Simulation summary

| Crystal | Symmetry | Theory | Shortest distance between two atoms [Å] |
|---|---|---|---|
| SrPt₂In₂ intermetallic | P2₁/m, No. 11 | r2SCAN meta-GGA | 2.669 |